Na3PN2O6 in Imm2 / PBE+D3(BJ) / mixing energy relative to NaNO2 and NaPO2 in the Imm2 structure 10.04 meV per atom
Na3P2NO6 in Imm2 / HSE06 (remark: doubtful: it includes the strain energy of another functional's geometry) / mixing energy relative to NaNO2 and NaPO2 in the Imm2 structure 1.778 meV per atom